Computed values

Crystal, Space group, Functional, Result
FrLiMgSe₂ (francium lithium magnesium selenide), I4̄m2, r2SCAN, non-SOC r2SCAN band gap 3.27 eV
ThNi₂Si₂ (thorium nickel silicide), I4/mmm, r2SCAN, second-order elastic constant C11 274 GPa; second-order elastic constant C12 99.4 GPa; second-order elastic constant C13 112 GPa; second-order elastic constant C33 243 GPa; second-order elastic constant C44 89.3 GPa; second-order elastic constant C66 77.5 GPa
PbZnVO4(OH), Pnma, r2SCAN, DOS effective mass m_d* of the conduction band 7.6 m₀; effective density of states for electrons at T = 300 K 5.3e+20 per cm³; gap to the next-higher conduction band 0.00 eV; m_h* 2.4 m₀; valence band DOS mass 2.4 m₀; N_v at 300 K 9.2e+19 per cm³
Na2Ni5O10, P-1, r2SCAN+U, hole eff. mass (4° from [111]) 6.5 m₀; m_h* (17° from a) 25 m₀
V-Ir-Pt compound V₂IrPt₅, Amm2, r2SCAN, total spin magnetic moment with spin-orbit coupling 0.75 μB per formula unit
Sr₂MgPt₄Sb₃ (strontium magnesium platinum antimonide), P4̄m2, r2SCAN, spectral width of the hyperbolic regime 0.00 eV; average interband ε₂ between 800 and 2500 nm 20
La₂GaGe (lanthanum gallium germanide), P2₁/m, r2SCAN, mean net atomic charge of La from Bader analysis 1.26 e; mean net atomic charge of Ga from Bader analysis -1.06 e; mean net atomic charge of Ge from Bader analysis -1.46 e
La-Co-Ga-Sn compound La₂CoGaSn, P4/mmm, r2SCAN, spectral position of the reflectivity minimum 610 nm; reflectivity at the dip 49 %